Calculated properties

HSE03+SOC run on Hf2RuN3 (Immm), with the lattice vectors of Hf2NbN3 finished: calculated energy band gap = 0.00 eV
hybrid DFT (HSE06) run on WMo (Cmmm), on the lattice of TaMo finished: calculated energy band gap = 0.00 eV
hybrid DFT (HSE06) run on PdP2O6 (Pmna) finished: calculated energy band gap = 4.03 eV
DFT (r2SCAN) run on Ag3Cd2BiO6 (C2/m), -3% equibiaxial strain in (010), other strain components zero (remark: doubtful: the gap is so narrow that the bands may be crossed or inverted) finished: calculated energy band gap = 0.02 eV
DFT (PBEsol) run on Ti3Cu (Pm-3n), with the lattice vectors of Ti3Au finished: calculated energy band gap = 0.00 eV
B1WC run on YScIn2N4 (I-4m2), +4.5% biaxial strain in the (001) plane finished: calculated energy band gap = 2.21 eV
hybrid DFT (HSE06) run on lithium niobite (P6_3/mmc), -2% strain applied along the [11-20] axis finished: calculated energy band gap = 2.27 eV
hybrid DFT (HSE06) run on RbK4AuP2 (R-3m) finished: calculated energy band gap = 1.76 eV